Calculated properties

ScAu6Zn in C2/m, C2/m order
functional: HSE06
remark: doubtful: it includes the strain energy of another functional's geometry
energy difference ΔE with respect to the P4/mmm ordered configuration: 2.354 meV per atom

Ca₃PbSe₄ in Imma
functional: PBEsol
energy difference ΔE with respect to the P4/mmm ordered configuration: 0.795 meV per atom
hole conductivity effective mass (directional harmonic mean): 0.179 m₀

Sc₄IrCu₃ in I4/mmm, I4/mmm order with 42% unlike pairs
functional: HSE06
remark: doubtful: it includes the strain energy of another functional's geometry
energy difference ΔE with respect to the P4/mmm ordered configuration: -12.17 meV per atom

TaNb₂Mo₃ in I4/mmm, I4/mmm order with 56% unlike pairs
functional: PET-OMat-S (machine-learned potential)
energy difference ΔE with respect to the P4/mmm ordered configuration: 0.851 meV per atom

La2AsN in R-3m
functional: MACE-MPA-0+D3(BJ) (machine-learned potential)
energy difference ΔE with respect to the P4/mmm ordered configuration: -249.2 meV per atom

Hf₃Ru₂Ni in I4/mmm, I4/mmm order with 67% unlike pairs
functional: HSEsol
remark: doubtful: it includes the strain energy of another functional's geometry
energy difference ΔE with respect to the P4/mmm ordered configuration: 14.39 meV per atom

CdHgSe₂ in Imma
functional: vdW-DF-C09
remark: doubtful: it includes the strain energy of another functional's geometry
energy difference ΔE with respect to the P4/mmm ordered configuration: 11.39 meV per atom

Ba₃CaS₄ in Pm-3m
functional: optB88-vdW
remark: doubtful: it includes the strain energy of another functional's geometry
energy difference ΔE with respect to the P4/mmm ordered configuration: 17.00 meV per atom

HfZrAg in I4mm
functional: SG4
remark: doubtful: it includes the strain energy of another functional's geometry
energy difference ΔE with respect to the P4/mmm ordered configuration: -1.432 meV per atom

Pb₂SeTe in R-3m
functional: MACE-MPA-0 (machine-learned potential)
energy difference ΔE with respect to the P4/mmm ordered configuration: -30.01 meV per atom

InGaSe₂ in Imma
functional: r²SCAN-L
remark: doubtful: it includes the strain energy of another functional's geometry
energy difference ΔE with respect to the P4/mmm ordered configuration: -9.995 meV per atom

Ni₉ZnSb₂ in I4/mmm, I4/mmm order with 56% unlike pairs
functional: r²SCAN+rVV10
remark: doubtful: it includes the strain energy of another functional's geometry
energy difference ΔE with respect to the P4/mmm ordered configuration: 0.043 meV per atom

Y₄RuNi₃ in I4/mmm, I4/mmm order with 42% unlike pairs
functional: HSE06
remark: doubtful: it includes the strain energy of another functional's geometry
energy difference ΔE with respect to the P4/mmm ordered configuration: 13.66 meV per atom

Sc₃HfAg₄ in I4/mmm, I4/mmm order with 42% unlike pairs
functional: HSE06
remark: doubtful: it includes the strain energy of another functional's geometry
energy difference ΔE with respect to the P4/mmm ordered configuration: -1.642 meV per atom

Ir₃CuAl₄ in I4/mmm, I4/mmm order with 42% unlike pairs
functional: r²SCAN+SOC
remark: doubtful: it includes the strain energy of another functional's geometry
energy difference ΔE with respect to the P4/mmm ordered configuration: 5.191 meV per atom

La₂SbSe in R-3m
functional: SevenNet-0 (machine-learned potential)
energy difference ΔE with respect to the P4/mmm ordered configuration: -38.49 meV per atom

Pd₆AlSb in Cmmm
functional: N12
remark: doubtful: it includes the strain energy of another functional's geometry
energy difference ΔE with respect to the P4/mmm ordered configuration: 6.253 meV per atom

MgZrPd2 in I-4m2
functional: r²SCAN-L
remark: doubtful: it includes the strain energy of another functional's geometry
energy difference ΔE with respect to the P4/mmm ordered configuration: 25.29 meV per atom

TaPd9Ga2 in I4/mmm, I4/mmm order with 56% unlike pairs
functional: HSEsol
remark: doubtful: it includes the strain energy of another functional's geometry
energy difference ΔE with respect to the P4/mmm ordered configuration: 4.922 meV per atom